Simulation summary

At the r2SCAN+rVV10 level, a cubic ScN(100)/tetragonal Ba₂HfS₄(001) junction shows a work of separation of 0.558 J/m², a shortest distance across of 2.86 Å and an interface dipole of 0.412 eV.
According to r2SCAN+rVV10, the baddeleyite-type ZrO₂(111)–Sb(0001) interface has a spacing of 2.56 Å.
At the r2SCAN+rVV10 level, monolayer GeSe on Ta(110) (remark: the sheet didn't stay whole) shows a unrelaxed work of separation of 4.62 J/m², a spacing of 2.05 Å, a work function of the contact of 4.96 eV and a change of vacuum level on adding the sheet of 0.291 eV.
At the r2SCAN+rVV10 level, a hexagonal Hf(0001)/tetragonal Cu₂CdGeSe₄(001) junction (remark: this method failed a lab check: work of separation) shows a work of separation of 2.81 J/m².